formula & space group & functional & result \\
\hline
LaYNi2B2N2 & P4mm & r2SCAN & mean Bader basin volume (La) 17.6 Å³; mean Bader basin volume (Y) 13.6 Å³; mean Bader basin volume (Ni) 12.2 Å³; mean Bader basin volume (B) 6.8 Å³; mean Bader basin volume (N) 14.3 Å³ \\
Zn5Au2 & C2/c & r2SCAN & mean Bader basin volume (Au) 22.7 Å³; mean Bader basin volume (Zn) 13.6 Å³ \\
Ga3PdEu & Cmcm & r2SCAN & mean Bader basin volume (Eu) 19.8 Å³; mean Bader basin volume (Pd) 22.1 Å³; mean Bader basin volume (Ga) 18.4 Å³ \\
PtPdCoV & I-4m2 & r2SCAN & mean Bader basin volume (V) 9.6 Å³; mean Bader basin volume (Co) 11.5 Å³; mean Bader basin volume (Pd) 15.4 Å³; mean Bader basin volume (Pt) 18.4 Å³ \\
FeMnCr & I4mm & r2SCAN & mean Bader basin volume (Cr) 11.9 Å³; mean Bader basin volume (Mn) 12.6 Å³; mean Bader basin volume (Fe) 13.4 Å³ \\
MgLi2GeS4 & Pmn2_1 & r2SCAN & mean Bader basin volume (Li) 3.6 Å³; mean Bader basin volume (Mg) 6.5 Å³; mean Bader basin volume (Ge) 12.8 Å³; mean Bader basin volume (S) 35.0 Å³ \\
Ba2Sr & Cm & r2SCAN & mean Bader basin volume (Ba) 59.7 Å³; mean Bader basin volume (Sr) 68.3 Å³ \\
Ag5Mg2Li5 & C2/m & r2SCAN & mean Bader basin volume (Li) 3.7 Å³; mean Bader basin volume (Mg) 9.5 Å³; mean Bader basin volume (Ag) 32.9 Å³ \\
LaO4N & Pcca & r2SCAN+rVV10 & mean Bader basin volume (La) 18.2 Å³; mean Bader basin volume (N) 5.4 Å³; mean Bader basin volume (O) 13.2 Å³ \\
C8H8FNO & Cc & r2SCAN+rVV10 & mean Bader basin volume (C) 9.9 Å³; mean Bader basin volume (H) 6.1 Å³; mean Bader basin volume (O) 17.9 Å³; mean Bader basin volume (N) 13.4 Å³; mean Bader basin volume (F) 16.3 Å³ \\
KMg4P3O12 & Pnnm & r2SCAN & mean Bader basin volume (K) 19.9 Å³; mean Bader basin volume (Mg) 4.9 Å³; mean Bader basin volume (P) 2.7 Å³; mean Bader basin volume (O) 15.8 Å³ \\
ZrTi2Pd4As4 & Pm & r2SCAN & mean Bader basin volume (Zr) 13.9 Å³; mean Bader basin volume (Ti) 10.7 Å³; mean Bader basin volume (Pd) 18.1 Å³; mean Bader basin volume (As) 20.7 Å³ \\
V2Ir5Pd & Amm2 & r2SCAN & mean Bader basin volume (V) 8.6 Å³; mean Bader basin volume (Ir) 15.9 Å³; mean Bader basin volume (Pd) 14.0 Å³ \\
In5La4Ge2 & P2/m & r2SCAN & mean Bader basin volume (La) 25.5 Å³; mean Bader basin volume (In) 31.9 Å³; mean Bader basin volume (Ge) 26.4 Å³ \\
C8H12N2S2Zn2 & Cmc21 & r2SCAN+rVV10 & mean Bader basin volume (N) 12.9 Å³; mean Bader basin volume (H) 5.1 Å³; mean Bader basin volume (Zn) 12.8 Å³; mean Bader basin volume (C) 9.5 Å³; mean Bader basin volume (S) 28.3 Å³ \\
FeYB14 & Imma & r2SCAN & mean Bader basin volume (Y) 13.4 Å³; mean Bader basin volume (Fe) 8.8 Å³; mean Bader basin volume (B) 7.5 Å³ \\
C12H18Mn3N4O18 & P-1 & r2SCAN+U+rVV10 & mean Bader basin volume (N) 14.0 Å³; mean Bader basin volume (H) 2.2 Å³; mean Bader basin volume (Mn) 10.4 Å³; mean Bader basin volume (C) 6.6 Å³; mean Bader basin volume (O) 16.3 Å³ \\
Zn2PdSr & R3m & r2SCAN & mean Bader basin volume (Sr) 21.9 Å³; mean Bader basin volume (Pd) 27.0 Å³; mean Bader basin volume (Zn) 20.7 Å³ \\
V7Ti5 & P-3m1 & r2SCAN & mean Bader basin volume (Ti) 12.9 Å³; mean Bader basin volume (V) 17.2 Å³ \\
Al4Ag & I4/m & r2SCAN & mean Bader basin volume (Ag) 21.4 Å³; mean Bader basin volume (Al) 15.1 Å³ \\
La12Co5Sb & Immm & r2SCAN & mean Bader basin volume (La) 28.9 Å³; mean Bader basin volume (Co) 23.0 Å³; mean Bader basin volume (Sb) 45.8 Å³ \\
C10H10N2 & P2_1 & r2SCAN+rVV10 & mean Bader basin volume (C) 9.8 Å³; mean Bader basin volume (H) 6.6 Å³; mean Bader basin volume (N) 17.2 Å³ \\
In3Ir & P4_2/mnm & r2SCAN & mean Bader basin volume (Ir) 22.6 Å³; mean Bader basin volume (In) 22.4 Å³ \\
Zr15N16 & P-1 & r2SCAN & mean Bader basin volume (Zr) 11.4 Å³; mean Bader basin volume (N) 13.2 Å³ \\
Hf5Ga3 & P63/mcm & r2SCAN & mean Bader basin volume (Hf) 17.3 Å³; mean Bader basin volume (Ga) 23.2 Å³ \\
AgAuSn4 & P2/m & r2SCAN & mean Bader basin volume (Ag) 21.6 Å³; mean Bader basin volume (Au) 25.5 Å³; mean Bader basin volume (Sn) 26.3 Å³ \\
GaInS3 & P1 & r2SCAN+rVV10 & mean Bader basin volume (In) 16.3 Å³; mean Bader basin volume (Ga) 12.7 Å³; mean Bader basin volume (S) 28.3 Å³ \\
Ba11Cd8Bi14 & C2/m & r2SCAN+rVV10 & mean Bader basin volume (Ba) 30.3 Å³; mean Bader basin volume (Cd) 26.6 Å³; mean Bader basin volume (Bi) 45.9 Å³ \\
Y5Sb4 & P63/mcm & r2SCAN+rVV10 & mean Bader basin volume (Y) 17.9 Å³; mean Bader basin volume (Sb) 37.7 Å³ \\
InRbIBr & P4/mmm & r2SCAN+rVV10 & mean Bader basin volume (Rb) 28.4 Å³; mean Bader basin volume (In) 35.5 Å³; mean Bader basin volume (I) 55.4 Å³; mean Bader basin volume (Br) 46.6 Å³ \\
ordered Mg0.25Zn0.75O & Cm & r2SCAN & mean Bader basin volume (Mg) 5.0 Å³; mean Bader basin volume (Zn) 10.6 Å³; mean Bader basin volume (O) 14.4 Å³ \\
TiIr & Amm2 & r2SCAN & mean Bader basin volume (Ti) 9.0 Å³; mean Bader basin volume (Ir) 20.9 Å³ \\